{"compound": "Li3LuBr6", "space_group": "R3", "method": "DFT (LDA)", "hole conductivity effective mass (directional harmonic mean) [m₀]": 0.913}
{"compound": "Rb₃Br₂Cl", "space_group": "Cmcm, No. 63", "method": "DFT (r2SCAN)", "hole conductivity effective mass (directional harmonic mean) [m₀]": 1.820}
{"compound": "LiAgAl2Te4", "space_group": "I-4", "method": "DFT (LDA)", "hole conductivity effective mass (directional harmonic mean) [m₀]": 0.368, "VRH shear modulus G [GPa]": 15.35, "Young's modulus (Voigt–Reuss–Hill average) [GPa]": 41.06, "single-crystal elastic constant C11 [GPa]": 55.83, "single-crystal elastic constant C12 [GPa]": 33.85}
{"compound": "Al4NP2As", "space_group": "Pmm2", "method": "DFT (LDA)", "remark": "doubtful", "hole conductivity effective mass (directional harmonic mean) [m₀]": 0.369}
{"compound": "CdRb₂FCl₃", "space_group": "Immm, No. 71", "method": "r2SCAN+D3(BJ)", "hole conductivity effective mass (directional harmonic mean) [m₀]": 1.108}
{"compound": "Cr₄Se₅S₃", "space_group": "Cm, No. 8", "method": "rVV10+U", "hole conductivity effective mass (directional harmonic mean) [m₀]": 2.139}
{"compound": "Na₅H₄F", "space_group": "C2/m, No. 12", "method": "DFT (r2SCAN)", "hole conductivity effective mass (directional harmonic mean) [m₀]": 1.747}
{"compound": "Ir₃CoSb₄S₄", "space_group": "R3, No. 146", "method": "MS-PBEl", "hole conductivity effective mass (directional harmonic mean) [m₀]": 0.456}
{"compound": "Cu₂Mg₂Sr₃As₄", "space_group": "P3̄m1, No. 164", "method": "LDA+SOC", "remark": "doubtful: the gap is so narrow that the bands may be inverted", "hole conductivity effective mass (directional harmonic mean) [m₀]": 0.108}
{"compound": "InSrF₅", "space_group": "P1̄, No. 2", "method": "DFT-PBEsol", "remark": "doubtful", "hole conductivity effective mass (directional harmonic mean) [m₀]": 1.428}
{"compound": "Ga₂Li₂S₃Se", "space_group": "C2, No. 5", "method": "r2SCAN+rVV10", "hole conductivity effective mass (directional harmonic mean) [m₀]": 0.602}
{"compound": "Sn6AsP5", "space_group": "Cm", "method": "rev-vdW-DF2", "remark": "doubtful: the gap is so narrow that the bands may be inverted", "hole conductivity effective mass (directional harmonic mean) [m₀]": 0.217}
{"compound": "Al₅P₄As", "space_group": "I4̄, No. 82", "method": "DFT-PBEsol", "hole conductivity effective mass (directional harmonic mean) [m₀]": 0.325, "VRH shear modulus G [GPa]": 44.41, "Young's modulus (Voigt–Reuss–Hill average) [GPa]": 113.2, "single-crystal elastic constant C11 [GPa]": 133.8, "single-crystal elastic constant C12 [GPa]": 53.87}
{"compound": "ZnLaCaSbO₆", "space_group": "Cm, No. 8", "method": "HISS+SOC", "remark": "doubtful", "hole conductivity effective mass (directional harmonic mean) [m₀]": 0.852}
{"compound": "NiSrH₆", "space_group": "R3̄m, No. 166", "method": "rSCAN", "hole conductivity effective mass (directional harmonic mean) [m₀]": 0.531}
{"compound": "Ca2CuO2Br", "space_group": "R-3m", "method": "LDA+U", "hole conductivity effective mass (directional harmonic mean) [m₀]": 3.903}
{"compound": "CsKTl2O2", "space_group": "Cm", "method": "N12", "remark": "doubtful", "hole conductivity effective mass (directional harmonic mean) [m₀]": 2.576}
{"compound": "Al₂B₆N₅P₃", "space_group": "P3m1, No. 156", "method": "DFT (LDA)", "remark": "doubtful: the gap is so narrow that the bands may be inverted", "hole conductivity effective mass (directional harmonic mean) [m₀]": 0.385}
{"compound": "distrontium germanide", "space_group": "Fm3̄m, No. 225", "method": "DFT (r2SCAN)", "hole conductivity effective mass (directional harmonic mean) [m₀]": 0.622, "VRH shear modulus G [GPa]": 19.25, "Young's modulus (Voigt–Reuss–Hill average) [GPa]": 47.59, "single-crystal elastic constant C11 [GPa]": 68.78, "single-crystal elastic constant C12 [GPa]": 10.65}
{"compound": "HgMn₃Te₄", "space_group": "P1, No. 1", "method": "r2SCAN+rVV10", "hole conductivity effective mass (directional harmonic mean) [m₀]": 0.551, "maximum spin magnetic moment on a single atom [Bohr magnetons]": 4.501}
{"compound": "Cs2Li2TiTe4", "space_group": "C222", "method": "DFT-PBEsol", "hole conductivity effective mass (directional harmonic mean) [m₀]": 0.643, "VRH shear modulus G [GPa]": 8.95, "Young's modulus (Voigt–Reuss–Hill average) [GPa]": 22.29, "Poisson's ratio from the Hill-averaged bulk and shear moduli": 0.246, "aggregate compressional wave velocity VP [km s⁻¹]": 2.457}
{"compound": "Mg3Zn2O5", "space_group": "C2/m", "method": "DFT (r2SCAN)", "remark": "doubtful", "hole conductivity effective mass (directional harmonic mean) [m₀]": 1.007}
{"compound": "LuRb₃Br₅Cl", "space_group": "P1, No. 1", "method": "DFT (r2SCAN)", "remark": "doubtful", "hole conductivity effective mass (directional harmonic mean) [m₀]": 2.555}
{"compound": "BeLiAs", "space_group": "P6₃/mmc, No. 194", "method": "DFT (LDA)", "hole conductivity effective mass (directional harmonic mean) [m₀]": 0.357}
{"compound": "ZnPb₅Se₂Te₄", "space_group": "P3m1, No. 156", "method": "DFT (r2SCAN)", "hole conductivity effective mass (directional harmonic mean) [m₀]": 0.699}
{"compound": "Al₃AsSb₂", "space_group": "Imm2, No. 44", "method": "DFT (LDA)", "hole conductivity effective mass (directional harmonic mean) [m₀]": 0.206, "VRH shear modulus G [GPa]": 35.20, "Young's modulus (Voigt–Reuss–Hill average) [GPa]": 88.66, "Poisson's ratio from the Hill-averaged bulk and shear moduli": 0.260, "Vickers hardness predicted by an empirical model [GPa]": 5.315}
{"compound": "CsCuCdTe2", "space_group": "Cmme", "method": "AK13", "remark": "doubtful", "hole conductivity effective mass (directional harmonic mean) [m₀]": 1.167}
{"compound": "AgK₂I₂Br", "space_group": "Immm, No. 71", "method": "DFT (r2SCAN)", "hole conductivity effective mass (directional harmonic mean) [m₀]": 0.986}
{"compound": "LiSr₂O₂Br", "space_group": "R3̄m, No. 166", "method": "DFT-PBEsol", "remark": "doubtful", "hole conductivity effective mass (directional harmonic mean) [m₀]": 3.087}
{"compound": "CsNCO", "space_group": "R3m, No. 160", "method": "DFT-PBEsol", "remark": "doubtful", "hole conductivity effective mass (directional harmonic mean) [m₀]": 2.657}
{"compound": "LiNaTe", "space_group": "P6̄2m, No. 189", "method": "N12", "hole conductivity effective mass (directional harmonic mean) [m₀]": 0.754}
{"compound": "GaTlO₂Cl₂", "space_group": "C2/c, No. 15", "method": "r2SCAN+D3(BJ)", "remark": "doubtful", "hole conductivity effective mass (directional harmonic mean) [m₀]": 1.875}